At the rev-vdW-DF2 level, MoF6(a) → MoF5(a) + F(a) on the Mo(110) surface with a preadsorbed hydrogen density of 5.3 atoms/nm² (1.12 nm² cell) (remark: this method missed its lab check on clean surfaces' barriers; DFT didn't follow the whole path; the saddle is mainly another motion than the bond's breaking; further bonds break past the saddle) shows a forward activation barrier from the adsorbed reactant of 0.37 eV.